MoW₃O₁₂ (space group Pmm2), at 12 GPa
functional: HSE06@PBE
calculated band gap: 2.03 eV

In₆AsN₅ (space group P31m)
functional: PBEsol0
calculated band gap: 1.07 eV

Cu₂Rh₅Mn (space group I4/mmm)
functional: r2SCAN+rVV10
calculated band gap: 0.00 eV

Al₂LuLaO₆ (space group P-3m1)
functional: r2SCAN
calculated band gap: 3.94 eV

PtZrSe₂Te₂ (space group P-3m1)
functional: vdW-DF-cx
calculated band gap: 0.00 eV

C₄Cl₃CoO₄Sn (space group R3)
functional: HSE06+D3
calculated band gap: 4.46 eV

Ge₃C (space group Imm2)
functional: vdW-DF-cx
calculated band gap: 0.00 eV

Pt₅Ni₃Si₄ (space group C2)
functional: LDA
calculated band gap: 0.00 eV

Re₃Si (space group Fm-3m), on the lattice of Ti3Si
functional: HSE06
calculated band gap: 0.00 eV

Nb₂WGe₂Si₄ (space group C2/m), +1% uniaxial strain along [001]
functional: r2SCAN
calculated band gap: 0.00 eV

Mg₄CaSrO₆ (space group C2/m), +1% biaxial strain in the (001) plane
functional: PBEsol
calculated band gap: 3.21 eV

Al₃Ga₃As₂Sb₄ (space group P3m1), -2.4% biaxial strain in the (10-10) plane
functional: LDA
calculated band gap: 0.00 eV

Bi₉Cd₄Sr₉ (space group Pbam), +2% biaxial strain in the (010) plane
functional: HSE06
calculated band gap: 0.00 eV

NiTa₄ (space group Fmmm)
functional: LDA
calculated band gap: 0.00 eV

NiPt₄Fe₅ (space group P4/mmm), +0.75% uniaxial strain along [001]
functional: HSE06
calculated band gap: 0.00 eV

Co₃NbV₂ (space group P4/mmm)
functional: HSE06
remark: doubtful: it relaxed to a cell whose proportions differ from the given one's by over 8%
calculated band gap: 0.00 eV